DFT results

According to DFT (LDA), In4BiSb3O8 (space group R-3m) (remark: doubtful) has a N(E) within ~0.4 eV of EF of 0.181 states/eV per atom.

At the PBEsol+SOC level, a (0001) film of RhPd (about 9 Å thick ({0001} on the underlying hexagonal axes)) shows a WF of 5.24 eV.

According to hybrid DFT (HSE06), PtMn (space group P4/mmm, No. 123) (remark: doubtful: the run may have ended in a false, metastable or unconverged electronic or spin state) has a N(E) within ~0.4 eV of EF of 0.248 states/eV per atom and a maximum spin magnetic moment on a single atom of 4.404 Bohr magnetons. Experimentally, it has an ordered moment of 4.3 μB (tetragonal, for Mn, 290 K).

At the r²SCAN+D3(BJ) level, Sn substituting for Pt in PtTe (space group R-3m) (1 in 14) shows a lattice constant a of 3.992 Å, a cell parameter along the c axis of 20.11 Å, a mean distance between the dopant and its 6 nearest neighbours of 2.827 Å and a change in average atomic volume of 1.416 %.

According to mBEEF, La3In5 (space group Cmcm, No. 63) has a N(E) within ~0.4 eV of EF of 0.733 states/eV per atom.

At the r²SCAN+SOC level, LaPt4Zn (space group F-43m, No. 216) shows a N(E) within ~0.4 eV of EF of 0.433 states/eV per atom.

According to HSE06+D3(BJ), a neutral sodium interstitial in NaAgCl6 (space group P-1, No. 2) (32-site supercell) has a calculated maximum gap around the Fermi energy of 1.430 eV, a calculated HOMO-LUMO energy gap ΔEHL of 0.149 eV, a total magnetization of the cell of 1 Bohr magnetons and a maximum spin magnetic moment on a single atom of 0.323 Bohr magnetons.

At the PET-OMAD-S (machine-learned potential) level, Au3InSbBi (space group P2_1/m, No. 11) (remark: doubtful: it relaxed to a cell whose proportions differ from the given one's by over 8%) shows an E_f of -0.07 eV atom⁻¹.

According to SOGGA, KMg2Cd2As3 (space group R-3m, No. 166) (remark: doubtful: it includes the strain energy of another functional's geometry) has an E_f of -0.39 eV atom⁻¹.

At the DFT (r2SCAN) level, a (11-20) slab of InSnSb (space group R3m, No. 160) (film thickness 8.5 Å) shows a N(E) within ~0.2 eV of EF of 0.237 states/eV per atom.

At the hybrid DFT (HSE06) level, substitutional hafnium on the scandium site in Sc2PdAu (space group P4/mmm, No. 123) (1-in-16 replacement) shows a substitution energy E_sub of 0.73 eV.

According to DFT (r2SCAN), HfZr3Ni4Ga2Sb2 (space group C2, No. 5) (remark: doubtful) has an effective mass of electrons of 0.61 m_e.

According to hybrid DFT (HSE06), a (010) slab of ZnGaNO (space group Pmc2_1, No. 26) (film thickness 11.2 Å) has an IP of 6.41 eV.

At the optB88-vdW level, sodium monoxide (Na2O) (space group P4_2/mnm, No. 136) shows a calculated band gap of 1.06 eV.

According to mBEEF, a neutral vacant niobium site (site 1 of 2) in Nb2Mo4IrAl (space group Pm, No. 6) (32-atom simulation cell, with respect to the elemental phases) (remark: doubtful: it includes the strain energy of another functional's geometry) has an E_form of 3.40 eV.

According to PET-OMat-S (machine-learned potential), a neutral yttrium-on-scandium antisite defect in YScB4 (space group P6/mmm, No. 191) (24-atom simulation cell, with respect to the elemental phases) has an E_form of 1.02 eV.